Simulation summary

[r2SCAN+rVV10] WMo3SeTe7 (space group P3m1), P substituting for Te (site 5 of 7), 1 in 28 (remark: doubtful): cell spin magnetic moment = 0.125 μB, maximum spin magnetic moment on a single atom = 0.016 μB
[DFT-r2SCAN] ScIn2AlO6 (space group R3), neutral In vacancy (site 1 of 2), 40-atom cell: cell spin magnetic moment = 3 μB, maximum spin magnetic moment on a single atom = 0.507 μB
[DFT-HSE06] Ti2TaBa3O9 (space group P2/m, No. 10), point defect Fe_Ti, 1/4 substitution: cell spin magnetic moment = 4 μB, maximum spin magnetic moment on a single atom = 3.502 μB
[SCAN] MgSiN2 (magnesium silicon nitride) (space group P3m1, No. 156), point defect C_N (4-fold site), 1/18 substitution: cell spin magnetic moment = 1 μB, maximum spin magnetic moment on a single atom = 0.365 μB